MACE-MPA-0 (machine-learned potential) predicts that CsPbInCl<sub>6</sub> (space group P312) ((0001) plane strained biaxially by +1.5%, remaining dimensions unchanged) has a strain energy per atom of 1.867 meV atom⁻¹ and a mean in-plane stress (negative in compression) of 0.493 GPa.

MACE-MPA-0 (machine-learned potential) predicts that Mn<sub>2</sub>FeCo<sub>4</sub>Ni<sub>5</sub> (space group Pmm2) (under biaxial strain of -1.5% in the (001) plane) has a strain energy per atom of 4.006 meV atom⁻¹ and a mean in-plane stress (negative in compression) of -3.943 GPa.

SevenNet-l3i5 (machine-learned potential) gives AgSc4AlSe8 (space group P-42m) (-1.2% uniaxial strain along [100]) a strain energy per atom of 0.219 meV atom⁻¹ and a σ (uniaxial, tension positive) of -0.181 GPa.

LAK gives L12 Pd<sub>3</sub>Sn (under biaxial strain of -2% in the (001) plane) a strain energy per atom of 7.747 meV atom⁻¹ and a mean in-plane stress (negative in compression) of -3.737 GPa.

SevenNet-l3i5 (machine-learned potential) gives TiNbNi<sub>2</sub>Zn<sub>2</sub> (space group P-3m1) ((0001) plane strained biaxially by +1.5%, remaining dimensions unchanged) a strain energy per atom of 7.053 meV atom⁻¹ and a mean in-plane stress (negative in compression) of 5.245 GPa.

vdW-DF2 gives MgAg<sub>2</sub>SnSe<sub>4</sub> (space group I-42m) (under biaxial strain of -1.5% in the (110) plane) a strain energy per atom of 2.631 meV atom⁻¹ and a mean in-plane stress (negative in compression) of -0.913 GPa.

DFT (r2SCAN) gives Pb<sub>5</sub>SnSe<sub>6</sub> (space group P-3m1) (+2% [0001] uniaxial strain) a strain energy per atom of 1.795 meV atom⁻¹ and a σ (uniaxial, tension positive) of 1.021 GPa.

DFT (PBEsol) predicts that PtCu (space group C2) ((100) plane strained biaxially by -3.6%, remaining dimensions unchanged) has a strain energy per atom of 65.91 meV atom⁻¹ and a mean in-plane stress (negative in compression) of -23.97 GPa.

PBEsol+D3 predicts that Mg<sub>2</sub>CdZnO<sub>4</sub> (space group Pm) (+0.8% [100] uniaxial strain) has a strain energy per atom of 0.206 meV atom⁻¹ and a σ (uniaxial, tension positive) of 0.645 GPa.

PET-OMat-S (machine-learned potential) gives V5Co (space group Cmmm) (-0.75% biaxial strain in the (001) plane) a strain energy per atom of 1.061 meV atom⁻¹ and a mean in-plane stress (negative in compression) of -1.787 GPa.

MACE-MPA-0+D3(BJ) (machine-learned potential) gives W<sub>2</sub>S<sub>2</sub>SeTe (space group P3m1) (under biaxial strain of -1% in the (0001) plane) a strain energy per atom of 2.725 meV atom⁻¹ and a mean in-plane stress (negative in compression) of -2.204 GPa.

DFT (r2SCAN) predicts that CuHg<sub>2</sub>AlSe<sub>4</sub> (space group Cm) (+1% [001] uniaxial strain) has a strain energy per atom of 0.256 meV atom⁻¹ and a σ (uniaxial, tension positive) of 0.353 GPa.

DFT (r2SCAN) gives Ag2O3 (space group Fdd2) (+1% biaxial strain in the (100) plane) a strain energy per atom of 1.110 meV atom⁻¹ and a mean in-plane stress (negative in compression) of 1.696 GPa.

PET-OMAD-S (machine-learned potential) predicts that BaIrO<sub>2</sub> (space group Cmcm) ((010) plane strained biaxially by +2%, remaining dimensions unchanged) has a strain energy per atom of 7.469 meV atom⁻¹ and a mean in-plane stress (negative in compression) of 3.306 GPa.

DFT (PBEsol) predicts that Cu2HgSnSSe3 (space group #8) (ε = -1.5% along [001], all other strain components zero) has a strain energy per atom of 1.785 meV atom⁻¹ and a σ (uniaxial, tension positive) of -1.518 GPa.

PET-OMat-S (machine-learned potential) predicts that Fe<sub>2</sub>PtAl<sub>3</sub> (space group P4/mmm) (-1% [100] uniaxial strain) has a strain energy per atom of 0.551 meV atom⁻¹ and a σ (uniaxial, tension positive) of -1.419 GPa.

MACE-MPA-0 (machine-learned potential) gives Cu<sub>2</sub>HgSiSeTe<sub>3</sub> (space group Cm) (under biaxial strain of +3% in the (100) plane) a strain energy per atom of 13.44 meV atom⁻¹ and a mean in-plane stress (negative in compression) of 2.486 GPa.

HSE03 predicts that NbAs (space group I41md) (+1.5% shear strain between [100] and [001]) has a strain energy per atom of 0.902 meV atom⁻¹ and a tangential stress of 1.237 GPa.

DFT (r2SCAN) gives SnPb4S2Te3 (space group I4mm) (-0.8% biaxial strain in the (001) plane) a strain energy per atom of 1.601 meV atom⁻¹ and a mean in-plane stress (negative in compression) of -1.003 GPa.

DFT (r2SCAN) predicts that La<sub>2</sub>YScO<sub>6</sub> (space group P2<sub>1</sub>/c) (under biaxial strain of +1.6% in the (001) plane) has a strain energy per atom of 5.931 meV atom⁻¹ and a mean in-plane stress (negative in compression) of 4.271 GPa.

r²SCAN+D3(BJ) gives Zr4S2Se5Te (space group P3m1) (+1.5% biaxial strain in the (0001) plane, other dimensions held) a strain energy per atom of 4.802 meV atom⁻¹ and a mean in-plane stress (negative in compression) of 2.020 GPa.

BLYP gives Ti<sub>2</sub>PtNiSi<sub>2</sub> (space group R3m) (+2.4% axial strain along [11-20] at fixed cross-section) a strain energy per atom of 6.433 meV atom⁻¹ and a σ (uniaxial, tension positive) of 5.364 GPa.

PET-OMat-S+D3(BJ) (machine-learned potential) gives W<sub>2</sub>TiS<sub>5</sub>Te (space group Cm) (under biaxial strain of +1% in the (001) plane) a strain energy per atom of 1.246 meV atom⁻¹ and a mean in-plane stress (negative in compression) of 1.029 GPa.

r²SCAN+SOC gives UNi<sub>5</sub> (space group F-43m) ((111) plane strained biaxially by +4.5%, remaining dimensions unchanged) a strain energy per atom of 65.44 meV atom⁻¹ and a mean in-plane stress (negative in compression) of 16.63 GPa.